r2SCAN run on tantalum (space group Im-3m), unsupported (100) film with a thickness of 2.98 nm, made, [011] transport, 18 ML slab, 300 K (remark: not checked against measurements) finished: ballistic conductance per unit width at E − E_F = -0.2 eV = 58.6 G₀/nm, ballistic conductance per unit width at E − E_F = -0.1 eV = 54.0 G₀/nm, ballistic conductance per unit width at E − E_F = +0.1 eV = 45.3 G₀/nm, ballistic conductance per unit width at E − E_F = +0.2 eV = 42.0 G₀/nm
RPBE on PBEsol geometries run on ruthenium (space group P63/mmc), tantalum solute on a ruthenium site at an edge ⟨a⟩ dislocation on the basal plane, slip vector 1/3⟨11-20⟩, slip plane (0001), line sense along ⟨1-100⟩, linear defect density 1 per 9.3 Å (remark: the same calculation in r2SCAN missed its lab check in other metals) finished: E_b to the dislocation, positive if attractive = 1.04 eV
r2SCAN-D4//ωB97X-D3(BJ) run on gas-phase dissociative ionization e⁻ + MgCl(OSiMe3) → MgCl⁺ + OSiMe3 + 2 e⁻ (remark: not checked against measurements) finished: thermodynamic energy threshold E_thr at 0 K = 12.47 eV
HSE06 + Boltzmann transport with a constant mean free path run on CaRh2Si2 (space group I4/mmm), after r2SCAN structural relaxation (remark: the same calculation in r2SCAN missed its lab check; the mean Hall coefficient's sign depends on the scattering that is assumed) finished: effective carrier density derived from the magnitude of the averaged Hall coefficient at 295 K = 12.2 ×10²² cm⁻³, Hall mobility at 295 K normalized to a 1 nm mean free path = 0.303 cm²/(V s)
scalar-relativistic PBE0 run on an isolated pair of neutral Si and Sr atoms, lowest electronic state found, head-on collision, by centre-of-mass energy (remark: not checked against measurements) finished: minimum internuclear distance at a collision energy of 1000 eV = 0.515 angstrom, minimum internuclear distance at a collision energy of 3000 eV = 0.3376 angstrom
r2SCAN+rVV10 run on Ge(100) (2×1) surface with two H per dimer, one on each dimer atom, reaction Ge-H* + AlMe2(OiPr) → Ge-AlMe(OiPr)* + CH4 (ligand exchange on a hydrogen-ended surface), cell cross-section 1.28 nm² parallel to the surface finished: d(Al-Ge) of the new bond, product = 2.46 angstrom
B2GP-PLYP-D3(BJ)//ωB97X-D3(BJ) run on gas-phase dissociative electron attachment e⁻ + MgCpBr → MgBr + Cp⁻ (remark: not checked against measurements) finished: thermodynamic energy threshold E_thr at 0 K = 1.74 eV
harmonic transition-state theory on optB88-vdW//rev-vdW-DF2 run on SiH2SiH2* → 2 SiH2* on the Si-terminated (112) surface of tetragonal WSi2 (remark: the same calculation in rev-vdW-DF2 missed its lab check on barriers) finished: log10 of the forward rate constant in s⁻¹ at 200 °C = 3.2, log10 of the forward rate constant in s⁻¹ at 300 °C = 4.9, log10 of the forward rate constant in s⁻¹ at 400 °C = 6.1, log10 of the reverse reaction rate per site in s⁻¹ at unit coverages and 300 °C = 4.9
HSE06 run on Si dangling bond (backed by two Ge and one O) with added H near the interface of HfO2/SiO2 on Si0.75Ge0.25(001) strained to Si, in Si0.75Ge0.25, 0.4 Å from interface 4 (lower (001) face of Si0.75Ge0.25, against SiO2) (remark: one site in one model; a lower structure may be missing; this method missed its lab check) finished: binding energy (positive if bound) relative to interstitial H 6.6 Å into the Si0.75Ge0.25 (Fermi level at the VBM of Si0.75Ge0.25) = 2.45 eV, binding energy (positive if bound) relative to interstitial H 6.6 Å into the Si0.75Ge0.25 (Fermi level at mid-gap of Si0.75Ge0.25) = 2.91 eV, binding energy (positive if bound) relative to interstitial H 6.6 Å into the Si0.75Ge0.25 (Fermi level at the CBM of Si0.75Ge0.25) = 2.32 eV
rev-vdW-DF2 on r2SCAN+rVV10 geometries run on a-MgSiO3, one H2 molecule, at the minimum-energy site of one simulation cell, centre 2.43 Å from the closest atom of the guest-free glass, closest contact H···O = 2.19 Å (remark: not checked against measurements; a learned potential made the glass) finished: ΔE_sol (free gas → dissolved state, negative if exothermic) = -0.09 eV
HISS run on regular network Al-O bond near the interface of a-InGaZn4O7 with an a-Al2O3 overlayer, 0.9 Å into the amorphous Al2O3 from interface 1, total charge 0, reaction: Al-O + H2 → Al-H + H-O (remark: one path at one site in one model; not checked against measurements) finished: reverse activation energy = 0.48 eV
r2SCAN run on amorphous InGaZnO_x (In/Ga/Zn molar ratio 1/4/1), O atom (bonded to 2 Ga and 1 Zn; 3.23 Å from the defect) at an O vacancy holding one H (charge +1; as H on metal; the missing O was bonded to 1 In and 2 Ga; nearest metals Ga at 1.7 Å, Ga at 1.9 Å, In at 2.2 Å, Ga at 3.4 Å and In at 3.4 Å) (remark: not checked against measurements; a learned potential made the glass; without the cell's charged background, about 0.2 eV higher per unit of positive charge; with the core hole its sign may differ) finished: initial-state O 1s core-level binding energy shift relative to the O average in the defect-free film = 0.30 eV, initial-state chemical shift of the O 1s XPS binding energy from the same atom's defect-free value = 0.10 eV